Crystal & Case & Method & Remark & Result \\
\hline
an isolated pair of neutral Fe and In atoms & lowest electronic state found, relative to the separate atoms & scalar-relativistic ωB97M-V & not checked against measurements & potential energy of interaction with the atoms 0.7 Å apart 602.1 eV; potential energy of interaction with the atoms 0.8 Å apart 364.8 eV; potential energy of interaction with the atoms 0.9 Å apart 233.2 eV; potential energy of interaction with the atoms 1 Å apart 151.9 eV; potential energy of interaction with the atoms 1.1 Å apart 99.95 eV; potential energy of interaction with the atoms 1.2 Å apart 65.76 eV \\
isolated neutral Ga–I atom pair & lowest electronic state found, relative to the separate atoms & scalar-relativistic Hartree-Fock & not checked against measurements & potential energy of interaction with the atoms 0.7 Å apart 792.6 eV; potential energy of interaction with the atoms 0.8 Å apart 483.9 eV; potential energy of interaction with the atoms 0.9 Å apart 295.9 eV; potential energy of interaction with the atoms 1 Å apart 184.1 eV; potential energy of interaction with the atoms 1.1 Å apart 117.7 eV; potential energy of interaction with the atoms 1.2 Å apart 77.22 eV \\
isolated neutral N–Xe atom pair & lowest electronic state found, relative to the separate atoms & scalar-relativistic MP2 & not checked against measurements & potential energy of interaction with the atoms 0.2 Å apart 7028.5 eV; potential energy of interaction with the atoms 0.25 Å apart 4342.1 eV; potential energy of interaction with the atoms 0.3 Å apart 2863.5 eV; potential energy of interaction with the atoms 0.35 Å apart 1998.4 eV; potential energy of interaction with the atoms 0.4 Å apart 1447.3 eV; potential energy of interaction with the atoms 0.45 Å apart 1064.9 eV \\
isolated neutral Rh–Sb atom pair & lowest electronic state found, relative to the separate atoms & scalar-relativistic CCSD(T) & not checked against measurements & potential energy of interaction with the atoms 1 Å apart 258.9 eV; potential energy of interaction with the atoms 1.1 Å apart 168.8 eV; potential energy of interaction with the atoms 1.2 Å apart 109.0 eV; potential energy of interaction with the atoms 1.3 Å apart 69.76 eV; potential energy of interaction with the atoms 1.4 Å apart 43.89 eV; potential energy of interaction with the atoms 1.5 Å apart 26.64 eV \\
isolated neutral Be–Hg atom pair & lowest electronic state found, relative to the separate atoms & scalar-relativistic MP2 & not checked against measurements & potential energy of interaction with the atoms 0.5 Å apart 536.1 eV; potential energy of interaction with the atoms 0.6 Å apart 312.8 eV; potential energy of interaction with the atoms 0.7 Å apart 192.6 eV; potential energy of interaction with the atoms 0.8 Å apart 119.5 eV; potential energy of interaction with the atoms 0.9 Å apart 75.01 eV; potential energy of interaction with the atoms 1 Å apart 48.23 eV \\
isolated neutral Xe–Os atom pair & lowest electronic state found, relative to the separate atoms & scalar-relativistic PBE0 & not checked against measurements; lacks spin-orbit coupling, which matters here & potential energy of interaction with the atoms 1.2 Å apart 140.1 eV; potential energy of interaction with the atoms 1.3 Å apart 92.07 eV; potential energy of interaction with the atoms 1.4 Å apart 60.42 eV; potential energy of interaction with the atoms 1.5 Å apart 39.86 eV; potential energy of interaction with the atoms 1.6 Å apart 26.40 eV; potential energy of interaction with the atoms 1.8 Å apart 11.42 eV \\
isolated neutral Ge–Kr atom pair & lowest electronic state found, relative to the separate atoms & scalar-relativistic r2SCAN & not checked against measurements & potential energy of interaction with the atoms 2 Å apart 2.742 eV; potential energy of interaction with the atoms 2.2 Å apart 1.143 eV; potential energy of interaction with the atoms 2.4 Å apart 0.402 eV; potential energy of interaction with the atoms 2.6 Å apart 0.078 eV; potential energy of interaction with the atoms 2.8 Å apart -0.049 eV \\
isolated neutral Li–Zn atom pair & lowest electronic state found, relative to the separate atoms & scalar-relativistic Hartree-Fock & not checked against measurements & potential energy of interaction with the atoms 0.7 Å apart 73.55 eV; potential energy of interaction with the atoms 0.8 Å apart 45.75 eV; potential energy of interaction with the atoms 0.9 Å apart 29.55 eV; potential energy of interaction with the atoms 1 Å apart 20.03 eV; potential energy of interaction with the atoms 1.1 Å apart 14.20 eV; potential energy of interaction with the atoms 1.2 Å apart 10.42 eV \\
an isolated pair of neutral Pd and Tl atoms & lowest electronic state found, relative to the separate atoms & scalar-relativistic LDA & not checked against measurements & potential energy of interaction with the atoms 0.4 Å apart 8259.0 eV; potential energy of interaction with the atoms 0.45 Å apart 5760.2 eV; potential energy of interaction with the atoms 0.5 Å apart 4145.0 eV; potential energy of interaction with the atoms 0.6 Å apart 2301.8 eV; potential energy of interaction with the atoms 0.7 Å apart 1327.3 eV; potential energy of interaction with the atoms 0.8 Å apart 782.9 eV \\
isolated neutral Al–Te atom pair & lowest electronic state found, relative to the separate atoms & scalar-relativistic Hartree-Fock & not checked against measurements & potential energy of interaction with the atoms 0.5 Å apart 1286.3 eV; potential energy of interaction with the atoms 0.6 Å apart 762.4 eV; potential energy of interaction with the atoms 0.7 Å apart 473.8 eV; potential energy of interaction with the atoms 0.8 Å apart 290.8 eV; potential energy of interaction with the atoms 0.9 Å apart 181.4 eV; potential energy of interaction with the atoms 1 Å apart 117.1 eV \\
isolated neutral Sb–Ir atom pair & lowest electronic state found, relative to the separate atoms & scalar-relativistic CCSD(T) & not checked against measurements; lacks spin-orbit coupling, which matters here & potential energy of interaction with the atoms 1.1 Å apart 202.9 eV; potential energy of interaction with the atoms 1.2 Å apart 131.1 eV; potential energy of interaction with the atoms 1.3 Å apart 84.75 eV; potential energy of interaction with the atoms 1.4 Å apart 53.49 eV; potential energy of interaction with the atoms 1.5 Å apart 32.58 eV; potential energy of interaction with the atoms 1.6 Å apart 18.95 eV \\
an isolated pair of neutral W and Ir atoms & lowest electronic state found, relative to the separate atoms & scalar-relativistic r2SCAN & not checked against measurements; lacks spin-orbit coupling, which matters here & potential energy of interaction with the atoms 1.1 Å apart 171.3 eV; potential energy of interaction with the atoms 1.2 Å apart 102.6 eV; potential energy of interaction with the atoms 1.3 Å apart 60.29 eV; potential energy of interaction with the atoms 1.4 Å apart 34.03 eV; potential energy of interaction with the atoms 1.5 Å apart 17.81 eV; potential energy of interaction with the atoms 1.6 Å apart 7.875 eV \\
isolated neutral He–V atom pair & lowest electronic state found, relative to the separate atoms & scalar-relativistic LDA & not checked against measurements & potential energy of interaction with the atoms 0.25 Å apart 727.3 eV; potential energy of interaction with the atoms 0.3 Å apart 487.1 eV; potential energy of interaction with the atoms 0.35 Å apart 334.7 eV; potential energy of interaction with the atoms 0.4 Å apart 235.9 eV; potential energy of interaction with the atoms 0.45 Å apart 170.6 eV; potential energy of interaction with the atoms 0.5 Å apart 126.5 eV \\
isolated neutral Hf–Re atom pair & lowest electronic state found, relative to the separate atoms & scalar-relativistic LDA & not checked against measurements; lacks spin-orbit coupling, which matters here & potential energy of interaction with the atoms 1.8 Å apart -2.714 eV; potential energy of interaction with the atoms 2 Å apart -5.251 eV \\
isolated neutral Sc–In atom pair & lowest electronic state found, relative to the separate atoms & scalar-relativistic Hartree-Fock & not checked against measurements & potential energy of interaction with the atoms 2.2 Å apart 2.216 eV; potential energy of interaction with the atoms 2.4 Å apart 0.955 eV; potential energy of interaction with the atoms 2.6 Å apart 0.316 eV \\
isolated neutral Ca–Ba atom pair & lowest electronic state found, relative to the separate atoms & scalar-relativistic LDA & not checked against measurements & potential energy of interaction with the atoms 1.3 Å apart 61.19 eV; potential energy of interaction with the atoms 1.4 Å apart 43.68 eV; potential energy of interaction with the atoms 1.5 Å apart 31.08 eV; potential energy of interaction with the atoms 1.6 Å apart 22.19 eV; potential energy of interaction with the atoms 1.8 Å apart 11.26 eV; potential energy of interaction with the atoms 2 Å apart 5.652 eV \\
isolated neutral Kr–Ru atom pair & lowest electronic state found, relative to the separate atoms & scalar-relativistic r2SCAN & not checked against measurements & potential energy of interaction with the atoms 1.4 Å apart 33.04 eV; potential energy of interaction with the atoms 1.5 Å apart 21.89 eV; potential energy of interaction with the atoms 1.6 Å apart 14.54 eV; potential energy of interaction with the atoms 1.8 Å apart 6.194 eV; potential energy of interaction with the atoms 2 Å apart 2.703 eV; potential energy of interaction with the atoms 2.2 Å apart 1.374 eV \\
isolated neutral Hf–Hf atom pair & lowest electronic state found, relative to the separate atoms & scalar-relativistic PBE0 & not checked against measurements; lacks spin-orbit coupling, which matters here & potential energy of interaction with the atoms 1.8 Å apart 3.597 eV; potential energy of interaction with the atoms 2 Å apart -0.286 eV; potential energy of interaction with the atoms 2.2 Å apart -1.892 eV \\
an isolated pair of neutral Br and Kr atoms & lowest electronic state found, relative to the separate atoms & scalar-relativistic MP2 & not checked against measurements & potential energy of interaction with the atoms 1.2 Å apart 78.01 eV; potential energy of interaction with the atoms 1.3 Å apart 53.29 eV; potential energy of interaction with the atoms 1.4 Å apart 36.80 eV; potential energy of interaction with the atoms 1.5 Å apart 25.89 eV; potential energy of interaction with the atoms 1.6 Å apart 18.73 eV; potential energy of interaction with the atoms 1.8 Å apart 9.477 eV \\
isolated neutral Sc–Mn atom pair & lowest electronic state found, relative to the separate atoms & scalar-relativistic CCSD(T) & not checked against measurements; less sure, as one determinant describes the pair poorly & potential energy of interaction with the atoms 1.4 Å apart 7.269 eV; potential energy of interaction with the atoms 1.5 Å apart 4.462 eV; potential energy of interaction with the atoms 1.6 Å apart 2.931 eV; potential energy of interaction with the atoms 1.8 Å apart 1.450 eV \\
an isolated pair of neutral Y and Ir atoms & lowest electronic state found, relative to the separate atoms & scalar-relativistic Hartree-Fock & not checked against measurements; lacks spin-orbit coupling, which matters here & potential energy of interaction with the atoms 1.8 Å apart 2.758 eV; potential energy of interaction with the atoms 2 Å apart 0.461 eV \\
isolated neutral Ru–Xe atom pair & lowest electronic state found, relative to the separate atoms & scalar-relativistic PBE0 & not checked against measurements & potential energy of interaction with the atoms 2.4 Å apart 0.823 eV; potential energy of interaction with the atoms 2.6 Å apart 0.482 eV; potential energy of interaction with the atoms 2.8 Å apart 0.208 eV; potential energy of interaction with the atoms 3 Å apart 0.086 eV; potential energy of interaction with the atoms 3.25 Å apart 0.022 eV \\
isolated neutral Co–Sn atom pair & lowest electronic state found, relative to the separate atoms & scalar-relativistic CCSD(T) & not checked against measurements & potential energy of interaction with the atoms 0.7 Å apart 631.8 eV; potential energy of interaction with the atoms 0.8 Å apart 386.3 eV; potential energy of interaction with the atoms 0.9 Å apart 245.7 eV; potential energy of interaction with the atoms 1 Å apart 157.4 eV; potential energy of interaction with the atoms 1.1 Å apart 100.4 eV; potential energy of interaction with the atoms 1.3 Å apart 40.51 eV \\
isolated neutral B–Y atom pair & lowest electronic state found, relative to the separate atoms & scalar-relativistic MP2 & not checked against measurements & potential energy of interaction with the atoms 0.4 Å apart 838.8 eV; potential energy of interaction with the atoms 0.45 Å apart 608.1 eV; potential energy of interaction with the atoms 0.5 Å apart 451.4 eV; potential energy of interaction with the atoms 0.6 Å apart 264.8 eV; potential energy of interaction with the atoms 0.7 Å apart 163.3 eV; potential energy of interaction with the atoms 0.8 Å apart 101.3 eV \\
an isolated pair of neutral Ti and Sb atoms & lowest electronic state found, relative to the separate atoms & scalar-relativistic LDA & not checked against measurements & potential energy of interaction with the atoms 0.6 Å apart 1040.8 eV; potential energy of interaction with the atoms 0.7 Å apart 602.9 eV; potential energy of interaction with the atoms 0.8 Å apart 373.4 eV; potential energy of interaction with the atoms 0.9 Å apart 243.7 eV; potential energy of interaction with the atoms 1 Å apart 162.9 eV; potential energy of interaction with the atoms 1.1 Å apart 108.5 eV \\
isolated neutral Mo–Sb atom pair & lowest electronic state found, relative to the separate atoms & scalar-relativistic ωB97M-V & not checked against measurements & potential energy of interaction with the atoms 0.35 Å apart 8404.2 eV; potential energy of interaction with the atoms 0.4 Å apart 5766.0 eV; potential energy of interaction with the atoms 0.45 Å apart 4135.2 eV; potential energy of interaction with the atoms 0.5 Å apart 3072.1 eV; potential energy of interaction with the atoms 0.6 Å apart 1768.0 eV; potential energy of interaction with the atoms 0.7 Å apart 1025.5 eV \\
isolated neutral Ge–Ir atom pair & lowest electronic state found, relative to the separate atoms & scalar-relativistic Hartree-Fock & not checked against measurements & potential energy of interaction with the atoms 0.8 Å apart 497.5 eV; potential energy of interaction with the atoms 0.9 Å apart 305.0 eV \\
isolated neutral Y–Zr atom pair & lowest electronic state found, relative to the separate atoms & scalar-relativistic r2SCAN & not checked against measurements & potential energy of interaction with the atoms 0.7 Å apart 771.9 eV; potential energy of interaction with the atoms 0.8 Å apart 486.4 eV; potential energy of interaction with the atoms 0.9 Å apart 311.9 eV; potential energy of interaction with the atoms 1 Å apart 201.0 eV \\
isolated neutral Na–Ta atom pair & lowest electronic state found, relative to the separate atoms & scalar-relativistic LDA & not checked against measurements & potential energy of interaction with the atoms 0.6 Å apart 629.9 eV; potential energy of interaction with the atoms 0.7 Å apart 358.1 eV; potential energy of interaction with the atoms 0.8 Å apart 215.9 eV \\
an isolated pair of neutral Xe and La atoms & lowest electronic state found, relative to the separate atoms & scalar-relativistic LDA & not checked against measurements & potential energy of interaction with the atoms 2.4 Å apart 2.334 eV; potential energy of interaction with the atoms 2.6 Å apart 0.885 eV; potential energy of interaction with the atoms 2.8 Å apart 0.227 eV; potential energy of interaction with the atoms 3 Å apart -0.042 eV; potential energy of interaction with the atoms 3.25 Å apart -0.134 eV; potential energy of interaction with the atoms 3.5 Å apart -0.134 eV \\
isolated neutral Na–Rb atom pair & lowest electronic state found, relative to the separate atoms & scalar-relativistic CCSD(T) & not checked against measurements & potential energy of interaction with the atoms 0.5 Å apart 859.9 eV; potential energy of interaction with the atoms 0.6 Å apart 503.4 eV; potential energy of interaction with the atoms 0.7 Å apart 296.8 eV; potential energy of interaction with the atoms 0.8 Å apart 181.9 eV; potential energy of interaction with the atoms 0.9 Å apart 117.9 eV; potential energy of interaction with the atoms 1 Å apart 80.35 eV \\
isolated neutral Ti–As atom pair & lowest electronic state found, relative to the separate atoms & scalar-relativistic CCSD(T) & not checked against measurements; less sure, as one determinant describes the pair poorly & potential energy of interaction with the atoms 1.2 Å apart 44.78 eV; potential energy of interaction with the atoms 1.6 Å apart 6.315 eV; potential energy of interaction with the atoms 2 Å apart -1.517 eV \\